Calculated properties

| formula | space group | method | result | experiment |
|---|---|---|---|---|
| Al2 Pd1 S4 | I4/m, tetragonal | r2SCAN+rVV10 | density 3.39 g/cm³; E_compound − E_competing phases 62 meV/atom; cohesive energy Ec 4.44 eV/atom | - |
| Br1 Ge1 I1 | Pmmn, orthorhombic | rev-vdW-DF2 | density 4.70 g/cm³ | - |
| Cd1 Se4 Sn1 Tl2 | I-42m, tetragonal | DFT-r2SCAN | density 6.87 g/cm³; E_compound − E_competing phases -11 meV/atom; cohesive energy Ec 2.90 eV/atom | density 7.144 g/cm³ (α, tetragonal, from X-ray lattice parameters) |
| F6 I2 Mo1 | Fmmm, orthorhombic | optB86b-vdW | density 4.22 g/cm³; E_compound − E_competing phases 21 meV/atom; DOS at EF 0.34 per eV per atom | - |